crystal, symmetry, case, method, calculated band gap [eV]
Zr3Ta2C5, C2/m, -, HSE06, 0.00
Ir5Rh4, I4/mmm, "(100) surface, 12.1 Å film", r2SCAN, 0.00
CoPt3, Pmmm, "(110) face, 4.4 Å thin film", vdW-DF, 0.00
Cd5S3SeTe, Imm2, "(010) face, 6.4 Å thin film", r2SCAN, 1.46